Simulation summary

An O atom (bonded to 1 In and 3 Zn; 3.39 Å from the defect) at an O vacancy holding one H (charge -1; as H on metal; the missing O was bonded to 1 In and 3 Zn; nearest metals Zn at 2.0 Å, Zn at 2.1 Å, Zn at 2.4 Å, In at 2.5 Å and Zn at 3.1 Å) in amorphous In-Zn oxide (In:Zn = 1:3) was studied in r2SCAN (remark: not checked against measurements; a learned potential made the glass; it may ionize in a larger cell; metals trap two of the electrons, and in HSE06 such forms are almost never as stable as charge +1; includes a lasting rearrangement of the glass; without the cell's charged background, about 0.2 eV higher per unit of positive charge; with the core hole its sign may differ), where its initial-state chemical shift of the O 1s binding energy from its mean in the defect-free film equals 0.20 eV and its initial-state ΔBE(O 1s) vs. the same atom without the defect equals 0.16 eV. Within r2SCAN, an O atom (neighbours Ga at 1.88 Å (which has 4 O), Ga at 1.89 Å (4 O), In at 2.08 Å (5 O); 2.37 Å from the defect) at interstitial H (charge -1; as H on metal; nearest metals Ga at 1.7 Å, Ga at 2.2 Å, In at 2.3 Å, In at 2.9 Å and Ga at 3.1 Å) in amorphous In-Ga-O with In:Ga = 1:1 (remark: not checked against measurements; a learned potential made the glass; usually not the lowest form at this charge; includes a lasting rearrangement of the glass; without the cell's charged background, about 0.2 eV higher per unit of positive charge; with the core hole its sign may differ) is found to have an initial-state chemical shift of the O 1s binding energy from its mean in the defect-free film of -0.29 eV and an initial-state ΔBE(O 1s) vs. the same atom without the defect of -0.43 eV.